Simulation summary

Cu3Au-type Zn3Mn | DFT-r2SCAN | Mn 3d partial density of states at the Fermi level per eV per Mn atom: 0.79 | Zn 3d partial density of states at the Fermi level per eV per Zn atom: 0.008
tetragonal Fe2DyGe2 (space group I4/mmm, No. 139) | DFT-r2SCAN | Dy 5d partial density of states at the Fermi level per eV per Dy atom: 0.35 | Fe 3d partial density of states at the Fermi level per eV per Fe atom: 0.40 | Ge 4s partial density of states at the Fermi level per eV per Ge atom: 0.015 | Ge 4p partial density of states at the Fermi level per eV per Ge atom: 0.15
tetragonal Ga3VZr4 (space group I4/mcm, No. 140) | DFT-r2SCAN | Zr 4d partial density of states at the Fermi level per eV per Zr atom: 0.75 | V 3d partial density of states at the Fermi level per eV per V atom: 0.58 | Ga 4s partial density of states at the Fermi level per eV per Ga atom: 0.011 | Ga 4p partial density of states at the Fermi level per eV per Ga atom: 0.18
orthorhombic In5Ag6La3 (space group Immm, No. 71) | DFT-r2SCAN | La 5d partial density of states at the Fermi level per eV per La atom: 1.25 | La 4f partial density of states at the Fermi level per eV per La atom: 0.12 | Ag 4d partial density of states at the Fermi level per eV per Ag atom: 0.078 | In 5s partial density of states at the Fermi level per eV per In atom: 0.056 | In 5p partial density of states at the Fermi level per eV per In atom: 0.71
MgScZr2N4 (space group Imma) | DFT-r2SCAN | Sc 3d partial density of states at the Fermi level per eV per Sc atom: 0.27 | Zr 4d partial density of states at the Fermi level per eV per Zr atom: 0.33 | N 2p partial density of states at the Fermi level per eV per N atom: 0.061
monoclinic In2Ag5Cl12 (space group C2/m, No. 12) | r2SCAN+rVV10 | Ag 4d partial density of states at the Fermi level per eV per Ag atom: 0.14 | In 5s partial density of states at the Fermi level per eV per In atom: 0.002 | In 5p partial density of states at the Fermi level per eV per In atom: 0.002 | Cl 3p partial density of states at the Fermi level per eV per Cl atom: 0.073
Ta2NbIr (space group Fm-3m) | DFT-r2SCAN | Ta 5d partial density of states at the Fermi level per eV per Ta atom: 0.20 | Nb 4d partial density of states at the Fermi level per eV per Nb atom: 0.27 | Ir 5d partial density of states at the Fermi level per eV per Ir atom: 0.16
tetragonal AlGa3Ag4Ba2 (space group P-4m2, No. 115) | DFT-r2SCAN | Ba 5d partial density of states at the Fermi level per eV per Ba atom: 0.71 | Ag 4d partial density of states at the Fermi level per eV per Ag atom: 0.074 | Ga 4s partial density of states at the Fermi level per eV per Ga atom: 0.043 | Ga 4p partial density of states at the Fermi level per eV per Ga atom: 0.93 | Al 3p partial density of states at the Fermi level per eV per Al atom: 0.70
BaZn3P3 (space group Pm-3n) | DFT-r2SCAN | Ba 5d partial density of states at the Fermi level per eV per Ba atom: 0.010 | Zn 3d partial density of states at the Fermi level per eV per Zn atom: 0.017 | P 3p partial density of states at the Fermi level per eV per P atom: 0.29
hexagonal AlNi3Hf2 (space group P6_3/mmc, No. 194) | DFT-r2SCAN | Hf 5d partial density of states at the Fermi level per eV per Hf atom: 1.11 | Ni 3d partial density of states at the Fermi level per eV per Ni atom: 0.56 | Al 3p partial density of states at the Fermi level per eV per Al atom: 0.31
La2Pt8Ge (space group Amm2) | DFT-r2SCAN | La 5d partial density of states at the Fermi level per eV per La atom: 0.30 | La 4f partial density of states at the Fermi level per eV per La atom: 0.046 | Pt 5d partial density of states at the Fermi level per eV per Pt atom: 0.36 | Ge 4s partial density of states at the Fermi level per eV per Ge atom: 0.044 | Ge 4p partial density of states at the Fermi level per eV per Ge atom: 0.29
monoclinic AlMnCa2O6 (space group P2_1/c, No. 14) | r2SCAN+U | Ca 3d partial density of states at the Fermi level per eV per Ca atom: 0.042 | Mn 3d partial density of states at the Fermi level per eV per Mn atom: 0.016 | Al 3p partial density of states at the Fermi level per eV per Al atom: 0.008 | O 2p partial density of states at the Fermi level per eV per O atom: 0.47
orthorhombic RuPdO4 (space group Cmmm, No. 65) | DFT-r2SCAN | Pd 4d partial density of states at the Fermi level per eV per Pd atom: 0.37 | Ru 4d partial density of states at the Fermi level per eV per Ru atom: 0.65 | O 2p partial density of states at the Fermi level per eV per O atom: 0.16
monoclinic Pd2La4N (space group C2/m, No. 12) | DFT-r2SCAN | La 5d partial density of states at the Fermi level per eV per La atom: 0.82 | La 4f partial density of states at the Fermi level per eV per La atom: 0.075 | Pd 4d partial density of states at the Fermi level per eV per Pd atom: 0.13 | N 2p partial density of states at the Fermi level per eV per N atom: 0.12
orthorhombic GaRh3Mg3 (space group Cmmm, No. 65) | DFT-r2SCAN | Rh 4d partial density of states at the Fermi level per eV per Rh atom: 0.31 | Ga 4s partial density of states at the Fermi level per eV per Ga atom: 0.045 | Ga 4p partial density of states at the Fermi level per eV per Ga atom: 0.30
triclinic BaSiAs3 (space group P1, No. 1) | r2SCAN+rVV10 | Ba 5d partial density of states at the Fermi level per eV per Ba atom: 0.096 | Si 3p partial density of states at the Fermi level per eV per Si atom: 0.040 | As 4s partial density of states at the Fermi level per eV per As atom: 0.013 | As 4p partial density of states at the Fermi level per eV per As atom: 0.23